Task: estimate the HSE06 on r2SCAN geometries result for an O atom (bonded to 1 In, 1 Ga and 1 Zn; to 2 Ga and 1 Zn without the defect; 1.90 Å from the defect) at an O vacancy (charge +2; the missing O was bonded to 1 In, 1 Ga and 2 Zn; nearest metals Zn at 2.1 Å, In at 2.2 Å, Zn at 2.3 Å, Ga at 2.6 Å and Ga at 3.6 Å) in amorphous InGaZnO4 (cooled at 3 K/ps) (remark: such values missed their lab check; a learned potential made the glass; includes a lasting rearrangement of the glass).
Answer: C_Q (e²qQ/h) of ¹⁷O 6.20 MHz